DFT results

Q: What does GFN1-xTB (tight binding) give for trigonal GeSi$_{10}$C in No. 156 (biaxial ε$_∥$ = -2%, (0001) plane) (remark: without LO-TO splitting)?
A: The ω$_{max}$(Γ) is 634 cm⁻¹.